First-principles data

crystal; symmetry; case; functional; remark; result; observed
rhombohedral germanium(II) selenide; -; -; r2SCAN+D4; -; "density 5.42 g/cm³; formation energy with respect to competing phases 46 meV/atom"; GeSe (orthorhombic, Pnma): density 5.6 g/cm³ (298 K)
ZrIrAs; Pnma; H_i; r2SCAN; in a cell of 24 atoms; "single-atom hydrogen binding energy in the host -0.71 eV; effective volume of one added hydrogen atom 2.9 Å^3"; -
GeAs2O7; R-3c; -; G₀W₀@r2SCAN (with r2SCAN's spin-orbit coupling added); -; "calculated min. direct gap (G0W0, incl. SOC) 6.12 eV; calculated G0W0+SOC direct–fundamental gap difference 0.00 eV"; -
Zr7W2Ge2C8; P63/mmc; (0001) surface plane; r2SCAN; -; surface energy per unit area 1.27 J/m2; -
Be3TeSe2; Cmc21; start: r²SCAN; GW (G₀W₀@r2SCAN); -; calculated E_gap 4.25 eV; -
Co5O8; P-3m1; -; r2SCAN+U+rVV10; -; "density 5.66 g/cm³; formation energy with respect to competing phases 126 meV/atom"; -
tellurium(VI) oxide; Pnma; -; r2SCAN+rVV10; -; magnetic moment 0.00 Bohr magnetons per atom; -
LiSi2As3; Cc; -; r2SCAN+rVV10; -; ΔH_f -0.26 eV per atom; -
Mg4InGa7Te16; P-4; (111) surface; r2SCAN; -; surface energy per unit area 0.37 J/m2; -
Ta3O6N; Pa-3; -; HSE06; -; calculated E_gap 4.11 eV; -
Cs2AgCrTe4; Fddd; -; r2SCAN+rVV10; -; calculated E_gap 0.00 eV; -
Cr2MnC2; Pnma; -; r2SCAN; -; bulk modulus B_0 234 GPa; -
Na8Mg9Al6SiP16; P1; -; HSEsol; -; calculated E_gap 2.40 eV; -
YAg5Te4; P-1; -; r2SCAN+rVV10; -; calculated E_gap 0.86 eV; -
iron diselenide; Pbca; -; r2SCAN+rVV10; -; "shear elastic modulus 106 GPa; tensile modulus 250 GPa"; -
AcCoSi3; I4mm; -; r2SCAN; -; magnetic moment 0.00 Bohr magnetons per atom; -
Ta2IrAl3; R-3m; -; r2SCAN; -; "shear elastic modulus 120 GPa; tensile modulus 300 GPa"; -
BiScSiO5; P21/c; (011) surface plane; r2SCAN; -; surface energy per unit area 0.92 J/m2; -
LiCu3Si2O6; C2/m; -; HSE06; -; "calculated smallest direct band-gap energy E_g,dir 3.27 eV; density 5.19 g/cm³; formation energy with respect to competing phases 69 meV/atom"; -
CuAlSi2As4; I-4; -; r2SCAN; -; cell volume per atom 21.0 Å3/atom; -
TmAl2Ge2; P4/nmm; -; r2SCAN; -; cell volume per atom 19.9 Å3/atom; -
Co8Rh; I4/mmm; -; r2SCAN; -; calculated E_gap 0.00 eV; -
Ni2Pd3; C2/c; (13-1) surface; r2SCAN; -; E_vac − E_F 4.68 eV; -
Cs2Li2SiO4; P-1; (011) surface plane; r2SCAN; -; surface energy per unit area 0.35 J/m2; -